Computed values

With r2SCAN on r2SCAN+rVV10 geometries, we obtain for an O atom (in Cl2MoO; bonded to Mo, and to Ir of the surface) of the adsorbed product of the step MoO2Cl2 → MoOCl2* + O* on pristine iridium (111) substrate (coverage 0.98 per nm²) (remark: the product may have lower forms) a Bader charge on O in the ground state of -0.81 e, a Bader charge on O in the core-hole state, including the charge of the hole of -0.61 e and a ΔN_Bader of the adsorbate (core-hole state minus ground state, overestimates charge transfer) of 0.90.
With r2SCAN, we obtain for Sn on Si's site next to interstitial K in α-quartz SiO2 [P3221] (charge +1, atom: O with 1 Si at 1.62 Å, 1 Sn at 1.94 Å and 1 K at 2.85 Å, 1.9 Å from the defect) a ground-state Bader charge of O of -1.45 e and an O Bader charge variation ΔQ with respect to the perfect lattice of 0.17 e.
With r2SCAN, we obtain for a Zr vacancy defect next to a F atom occupying an O lattice site (v_{Zr}–F_{O}) in zircon-type ZrSiO4 (charge -3) a Bader charge of one O atom 2.4 Å from the defect center of -1.44 e, a mean Bader charge on 4 O atoms at 2.5 Å from the defect centre of -1.44 e, a Bader charge of one Si atom 2.7 Å from the defect center of 3.19 e, a Bader charge of one Zr atom 2.9 Å from the defect center of 2.74 e, a Bader charge of one Si atom 2.9 Å from the defect center of 3.19 e and a Bader charge of one O atom 3.2 Å from the defect center of -1.44 e.
With r2SCAN, we obtain for a N atom occupying an O lattice site next to a Mg atom occupying a Zr lattice site (N_{O}–Mg_{Zr}) in monoclinic ZrO2 [P2_1/c] (charge +3, on the O site with 3 Zr at 2.05 to 2.16 Å) a Bader charge of one O atom 1.3 Å from the defect center of -0.76 e, a Bader charge of one O atom 1.4 Å from the defect center of -0.74 e, a Bader charge of one O atom 2.4 Å from the defect center of -1.43 e, a Bader charge of one O atom 2.7 Å from the defect center of -1.38 e, a Bader charge of one Zr atom 2.9 Å from the defect center of 2.59 e and a mean Bader charge on 2 O atoms at 2.9 Å from the defect centre of -1.38 e.